[r²SCAN+rVV10//rev-vdW-DF2] reaction Hf(N(CH3)2)4* + H* → Hf(N(CH3)2)3* + HN(CH3)2* on Hf/N-terminated HfN(100) (remark: this method puts whole depositions too far uphill): energy of reaction with all species adsorbed separately = 0.42 eV
[ωB97M-V/C-PCM//B3LYP-D4] neutral Si–N hydrolysis of Si(NH2)2(OH)-NHSiH3 (Si3N4 cluster model) in water, model with 6 extra explicit waters, reacting associatively in pure water (remark: this method missed its lab check): free-energy difference at 25 °C (fifth intermediate, an adduct, minus separated reactants) = 26.9 kJ/mol, ΔG of the product complex vs. separated reactants (25 °C) = -26.6 kJ/mol
[LC-ωPBE-D3(BJ)/SMD//B3LYP-D4] H3O⁺-promoted hydrolysis of the Si–H bond of Si(OH)3-H in aqueous acid, associative pathway, 3 additional explicit waters, etchant concentration 1 mol/L (remark: this method missed its lab check; in ωB97M-V/SMD it lies below a neighboring minimum, so is no barrier from that side; probably too high, as the hydronium must stay beside the bond): ΔG‡(TS1) vs. separated reactants (Si–O formation + H transfer, 25 °C) = 66.2 kJ/mol
[PBEsol ΔSCF on r²SCAN+rVV10 geometries] bare MgO(100), surface Mg atom (bonded to 5 O, and to O of the adsorbate; 0.1 Å above the adsorbate-free surface's top heavy atom; one of 4 alike) beside intact adsorbed Si(OEt)4, coverage 0.71 per nm² (remark: its lab check passed, but had no case like this): Mg 2p3/2 binding energy shift relative to the substrate peak = 0.60 eV
[r²SCAN+rVV10] CF2 adsorbed on fluorinated α-Al2O3(1-102) with 8.2 terminal F and 8.2 bridging F per nm², molecular adsorption, coverage 0.82 nm⁻² (remark: not checked against measurements; the surface is metastable, as it has a lower form; a bond of the surface opens): E_ads (negative for stable adsorption) = -1.66 eV
[DD-r²SCAN] beta-Ga2O3 in C2/m, iron–chlorine complex (Fe_Ga–Cl_O), global-minimum configuration found for each charge state (remark: not checked against measurements): relaxation volume in charge state 0 = 13.7 Å³
[DFT-LDA] monoclinic (P21/c) HfO2 with Y on 6.25% and Ce on 3.12% of cation sites and compensating vacancies on 1.56% of O sites, zero pressure, one Hf29Y2CeO63 SQS (remark: not checked against measurements): average high-frequency dielectric constant ε_∞ = 5.02
[ωB97X-D3(BJ)] the gas-phase protolysis Ti(N(CH3)2)4 + (CH3)3CNH2 → Ti((CH3)3CNH)(N(CH3)2)3 + HN(CH3)2: r_Ti–N (new bond in product 1) = 1.91 angstrom, Mayer bond order of the first product's new titanium–nitrogen bond = 1.03, q_Hirshfeld(Ti) in product 1 = 0.50 e, newly formed H–N bond distance in product 2 = 1.01 angstrom, BO_Mayer(H–N) of the new bond in product 2 = 0.98
[r²SCAN on r²SCAN+rVV10 geometries] hydroxyl-terminated wurtzite ZnO(0001) with bridging OH at a surface density of 5.6 nm⁻², In atom (in CH3In; bonded to C, and to 3 O of the surface) of the adsorbed product of the step O-H* + O-InMe2* → (O)2InMe* + CH4 (earlier: InMe3 binds at O-H and loses Me as CH4), 0.92 nm⁻² coverage (remark: the slab has an unscreened polarization field; the product may have lower forms): ground-state Bader charge of In = 1.59 e, Bader atomic charge q(In) in the core-hole final state, hole charge counted = 1.97 e, gain in QTAIM electron population of the adsorbate due to the core hole (exaggerates the charge transfer) = 0.41
[r2SCAN meta-GGA] SiC in P63mc, nitrogen replacing silicon at the carbon-core 90° Shockley partial basal dislocation, 4H polytype, Burgers vector 1/3⟨1-100⟩, line along ⟨11-20⟩, glide plane (0001), core structure: glide set, with the single-period reconstruction, one defect per 12.3 Å of line (remark: this method missed its lab check in Si): segregation energy to the dislocation for charge state +1, sign chosen so that positive means attraction = 2.17 eV, segregation energy to the dislocation for charge state 0, sign chosen so that positive means attraction = 2.29 eV, segregation energy to the dislocation for charge state -1, sign chosen so that positive means attraction = 2.36 eV
[HSE06 on r²SCAN geometries] non-crystalline In-Zn oxide of metal composition In:Zn = 1:3, In atom (bonded to 4 O; to 5 O without the defect; 3.31 Å from the defect) at interstitial H (charge +1; as a hydroxyl; nearest metals Zn at 2.3 Å, Zn at 2.4 Å, Zn at 2.5 Å, Zn at 2.8 Å and In at 3.3 Å) (remark: such values missed their lab check, which had only other elements; a learned potential made the glass; includes a lasting rearrangement of the glass): ¹¹⁵In C_Q = -257 MHz
[PBEsol + harmonic transition-state theory on rescaled r²SCAN geometries and vibrations] additional H atom in a-Ti42C17N41, mean across supercells, quantum tunneling not included (remark: not checked against measurements; for H in metallic glasses such barriers are mostly above the measured ones; a learned potential made the glass; may be off by several orders of magnitude): diffusion coefficient at 25 °C as log₁₀(D/(m²/s)) = -30.8, diffusion coefficient at 100 °C as log₁₀(D/(m²/s)) = -25.9, diffusion coefficient at 400 °C as log₁₀(D/(m²/s)) = -17.1
[ωB97M-V/SMD//B3LYP-D4] Si–O bond scission in Si(OH)3-OSi(OH)3, a molecular model of SiO2, via acidic hydrolysis with H3O⁺ in water, associative pathway, 6 additional explicit waters, etchant concentration 1 mol/L (remark: this method missed its lab check; probably too high, as the hydronium must stay beside the bond): relative Gibbs energy of the pre-reactive complex (25 °C, separated reactants as zero) = 10.1 kJ/mol, ΔG of the adduct intermediate with respect to the separate reactants at 25 °C = 55.4 kJ/mol, Gibbs free energy ΔG at 25 °C of the second transition state, involving cleavage of the Si–O bond and 2 hydrogen transfers, referenced to infinitely separated reactants = 75.9 kJ/mol, ΔG of the product complex vs. separated reactants (25 °C) = 29.6 kJ/mol
[r²SCAN+rVV10] wurtzite-structure ZnO with 8.33% of its cation sites occupied by Cd, (0001) film under +1% biaxial strain, one quasirandom Zn44Cd4O48 supercell, lowest of the unconstrained polarization-reversal paths found, 48 f.u. reversed: volume per cation site (TS) = 24.51 Å³, saddle-point c/a ratio = 1.590, theoretical bandgap (at the transition state) = 1.04 eV
[PBEsol on HSE06 geometries] monoclinic HfO2 in P21/c, In on Hf's site next to interstitial Li, charge +1, spin 1/2, about C1 symmetry: spin population summed over all Hf atoms = -0.03 electrons, spin population summed over all In atoms = 0.01 electrons, spin population summed over all Li atoms = 0.00 electrons, spin population summed over all O atoms = 1.03 electrons
[LAK on r²SCAN geometries] non-crystalline In-Zn oxide of metal composition In:Zn = 2:1, In atom (bonded to 5 O; to 6 O without the defect; 2.23 Å from the defect) at an O vacancy (charge +2; the missing O was bonded to 3 In; nearest metals In at 1.9 Å, In at 2.2 Å, In at 2.5 Å, In at 3.0 Å and In at 3.2 Å) (remark: such values missed their lab check, which had only other elements; a learned potential made the glass): ¹¹⁵In C_Q = 271 MHz